DFT results

Within rVV10, substitutional Al on the Zn site (AlZn) (site 2 of 2) in monoclinic ZnSbN (space group Cm, No. 8) (substituted fraction x = 1/10) is found to have a unit-cell parameter a of 8.105 Å, a lattice parameter b of 3.359 Å, a lattice constant c of 10.89 Å, a ⟨dNN⟩ (dopant site, 7-fold coordination) of 2.826 Å and a lattice volume change on a per-atom basis of 0.921 %.
Within r2SCAN meta-GGA, Au substituting for In in CuAu-ordered CuInS2 (space group P-4m2) (1 in 8) is found to have a unit-cell parameter a of 3.911 Å, a lattice constant c of 5.504 Å, a ⟨dNN⟩ (dopant site, 4-fold coordination) of 2.470 Å and a lattice volume change on a per-atom basis of -0.768 %.
Within r2SCAN meta-GGA, Mg2TiGa (space group P4/mmm) is found to have a unit-cell parameter a of 4.058 Å and a lattice constant c of 4.320 Å.
Mn substituting for In in delafossite CuInO2 (space group R-3m) (1 in 7) was studied in r2SCAN meta-GGA, where its unit-cell parameter a equals 3.277 Å, its lattice constant c equals 17.34 Å, its ⟨dNN⟩ (dopant site, 6-fold coordination) equals 2.077 Å and its lattice volume change on a per-atom basis equals -2.326 %.
orthorhombic PdYMg₂ (space group Cmcm, No. 63) was studied in r2SCAN meta-GGA, where its unit-cell parameter a equals 4.187 Å, its lattice parameter b equals 10.14 Å, its lattice constant c equals 8.282 Å, its ρ_calc equals 4.607 g/cm^3, its average nearest-neighbor distance ⟨dNN⟩ equals 2.816 Å and its shortest interatomic distance d_min equals 2.773 Å.
Within r2SCAN+D3(BJ), substitutional Nb on the W site (NbW) (next to 6 S) in hexagonal WSSe (space group P6̄m2, No. 187) (substituted fraction x = 1/8) is found to have a unit-cell parameter a of 3.259 Å, a lattice constant c of 12.57 Å, a ⟨dNN⟩ (dopant site, 6-fold coordination) of 2.454 Å and a lattice volume change on a per-atom basis of 0.350 %.
In substituting for Pb in zero-dimensional perovskite Cs4PbBr6 (space group R-3c) (1 in 4) was studied in HSE06 hybrid DFT, where its unit-cell parameter a equals 13.95 Å, its lattice constant c equals 17.45 Å, its ⟨dNN⟩ (dopant site, 6-fold coordination) equals 2.952 Å and its lattice volume change on a per-atom basis equals -0.554 %.
Within r2SCAN+D3(BJ), As substituting for S in 2H-NbS2 (space group P63/mmc) (1 in 16) is found to have a unit-cell parameter a of 3.362 Å, a lattice constant c of 11.66 Å, a ⟨dNN⟩ (dopant site, 3-fold coordination) of 2.570 Å and a lattice volume change on a per-atom basis of -0.676 %.
tetragonal ZrNbSi₂Bi₂ (space group P4mm, No. 99) was studied in r2SCAN meta-GGA, where its unit-cell parameter a equals 3.769 Å, its lattice constant c equals 8.682 Å, its ρ_calc equals 8.865 g/cm^3, its average nearest-neighbor distance ⟨dNN⟩ equals 2.793 Å and its average distance between Nb and its 9 nearest neighbours equals 2.880 Å.
Ti substituting for Sc (site 2 of 3) in Sc5Si6 (space group P2/m) (1 in 20) was studied in r2SCAN meta-GGA, where its unit-cell parameter a equals 3.698 Å, its lattice parameter b equals 3.922 Å, its lattice constant c equals 13.48 Å, its ⟨dNN⟩ (dopant site, 7-fold coordination) equals 2.693 Å and its lattice volume change on a per-atom basis equals -0.909 %.
Within DFT (PBEsol), tetragonal Co₃Ta (space group I4/mmm, No. 139) is found to have a unit-cell parameter a of 3.600 Å, a lattice constant c of 7.265 Å, a ρ_calc of 12.62 g/cm^3, an average nearest-neighbor distance ⟨dNN⟩ of 2.545 Å and an average distance between Ta and its 12 nearest neighbours of 2.553 Å. Experimentally, Co3Ta (α, Cu3Au type, Pm-3m) has a density of 12.25 g/cm³ (X-ray density, metastable phase, X-ray diffraction).
Within r2SCAN meta-GGA, substitutional Sb on the P site (SbP) (9-fold site) in hexagonal Co₆MgP₄ (space group P6̄m2, No. 187) (substituted fraction x = 1/12) is found to have a unit-cell parameter a of 6.593 Å, a lattice constant c of 3.362 Å, a ⟨dNN⟩ (dopant site, 9-fold coordination) of 2.434 Å and a lattice volume change on a per-atom basis of 3.593 %.
Within r2SCAN meta-GGA, tetragonal PtIr₃ (space group P4/mmm, No. 123) is found to have a unit-cell parameter a of 2.730 Å and a lattice constant c of 7.769 Å.
Within r2SCAN meta-GGA, tetragonal VTiN (space group P4/nmm, No. 129) is found to have a unit-cell parameter a of 3.043 Å, a lattice constant c of 7.142 Å, a ρ_calc of 5.664 g/cm^3, an average nearest-neighbor distance ⟨dNN⟩ of 1.992 Å and a shortest interatomic distance d_min of 1.956 Å.
Within r2SCAN meta-GGA, Cd substituting for In (6-fold site) in SrIn5 (space group F-43m) (1 in 20) is found to have a unit-cell parameter a of 8.816 Å and a lattice volume change on a per-atom basis of -0.210 %.
Within DFT (PBEsol), substitutional Bi on the Sb site (BiSb) in orthorhombic Ni₂La₅Sb (space group Fmmm, No. 69) (substituted fraction x = 1/4) is found to have a unit-cell parameter a of 11.27 Å, a lattice parameter b of 11.29 Å, a lattice constant c of 13.54 Å, a ⟨dNN⟩ (dopant site, 10-fold coordination) of 3.419 Å and a lattice volume change on a per-atom basis of 0.619 %.
Within r2SCAN meta-GGA, substitutional Hg on the Ga site (HgGa) in monoclinic Ga₂Cu₂S₃Te (space group C2, No. 5) (substituted fraction x = 1/8) is found to have a unit-cell parameter a of 12.30 Å, a lattice parameter b of 5.492 Å, a lattice constant c of 5.510 Å, a ⟨dNN⟩ (dopant site, 4-fold coordination) of 2.588 Å and a lattice volume change on a per-atom basis of 1.508 %.
Within r2SCAN meta-GGA, a nanosheet of Ga₂Te₅ is found to have a unit-cell parameter a of 4.171 Å, a lattice parameter b of 16.46 Å and a z_max − z_min of the atomic positions of 4.033 Å.
Ba3Sr (space group Cmcm) was studied in r2SCAN meta-GGA, where its unit-cell parameter a equals 9.998 Å, its lattice parameter b equals 14.12 Å and its lattice constant c equals 7.088 Å.
Within DFT (PBEsol), orthorhombic Co₃RhLa₂As₄ (space group C222, No. 21) is found to have a unit-cell parameter a of 5.898 Å, a lattice parameter b of 5.909 Å and a lattice constant c of 9.497 Å.
Within r2SCAN+D3(BJ), substitutional Ag on the Zn site (AgZn) in β-ZnC₂O₄ (substituted fraction x = 1/4) is found to have a unit-cell parameter a of 5.427 Å, a lattice parameter b of 5.094 Å, a lattice constant c of 6.221 Å, a ⟨dNN⟩ (dopant site, 6-fold coordination) of 2.272 Å and a lattice volume change on a per-atom basis of 4.246 %.
Within r2SCAN meta-GGA, substitutional S on the P site (SP) in tetragonal SnPd₇P₂Te₂ (space group I4/mmm, No. 139) (with 12.5% sulfur) is found to have a unit-cell parameter a of 3.951 Å, a lattice constant c of 28.65 Å, a ⟨dNN⟩ (dopant site, 5-fold coordination) of 2.383 Å and a lattice volume change on a per-atom basis of 0.231 %.
Within r2SCAN meta-GGA, Hf substituting for Zr in ZrPt6Sn (space group P4/mmm) (1 in 4) is found to have a unit-cell parameter a of 4.017 Å, a lattice constant c of 8.071 Å, a ⟨dNN⟩ (dopant site, 12-fold coordination) of 2.823 Å and a lattice volume change on a per-atom basis of -0.143 %.
Within r2SCAN meta-GGA, substitutional B on the N site (BN) in hexagonal BiInTi₄N₂ (space group P6̄m2, No. 187) (substituted fraction x = 1/8) is found to have a unit-cell parameter a of 3.213 Å, a lattice constant c of 13.54 Å, a ⟨dNN⟩ (dopant site, 6-fold coordination) of 2.186 Å and a lattice volume change on a per-atom basis of 0.971 %.